Simulation summary

PBE gives the (001) surface of TiGe2O6 in C2 (5.9 Å film) a γ_surf of 1.43 J m-2.